Calculated properties

## SrPd2Ag3 (P6/mmm)
r2SCAN meta-GGA results
stiffness coefficient c11: 128 GPa
stiffness coefficient c12: 63.0 GPa
stiffness coefficient c13: 64.5 GPa
stiffness coefficient c33: 171 GPa
stiffness coefficient c44: 38.5 GPa

## SnCu₄Sr₂As₃ (#115)
r2SCAN meta-GGA results
450 nm reflectance: 39 %
550 nm reflectance: 32 %
633 nm reflectance: 36 %
650 nm reflectance: 39 %